Calculations on CuZnGaO3 [No. 156] with r2SCAN+D3(BJ) yield a crystallographic density Dx of 6.806 g cm⁻³, an average nearest-neighbor distance of 2.032 Å, an a-axis lattice constant of 2.976 Å, a c of 7.846 Å and a mean distance d_avg of the 6 nearest atoms from the Ga site of 2.016 Å.

Calculations on Sc3AuIn2 [P4/mmm] with LDA (remark: doubtful: it includes the strain energy of another functional's geometry) yield an enthalpy of formation of -0.6 eV/atom.

With GFN1-xTB (tight binding), we obtain for SnGe [No. 51] a K0 of 67 GPa.

With GGA-PBEsol, we obtain for GeSi4C [No. 44] (+2.4% strain applied along the [010] axis) an electronic density of states near the Fermi level (within about 0.2 eV) of 0.047 states/eV per atom, a strain energy Es of 5.668 meV atom⁻¹ and a uniaxial stress (tension positive) of 4.499 GPa.

Calculations on SnNi5 [No. 189] with r²SCAN (remark: doubtful) yield a frequency of the lowest Γ-point optical mode (negative values denote imaginary frequencies) of -160.2 cm^-1.

Calculations on MgCu4In [No. 216] with r²SCAN yield an enthalpy of formation of -0.1 eV/atom.

With optB88-vdW, we obtain for Ga5AlP2As4 [Pmm2] (+1.8% shear strain between [010] and [001]) a conduction-band effective mass of 0.06 m_e.

Calculations on InAl5PSb5 [No. 156] with GGA-PBEsol yield a cell volume per atom of 28 A^3/atom.